Simulation summary

At the Stillinger-Weber (force field) level, Zn3HgSe2Te2 [Amm2] shows a lowest Γ-point phonon frequency excluding acoustic modes (imaginary reported as negative) of 59.08 cm⁻¹.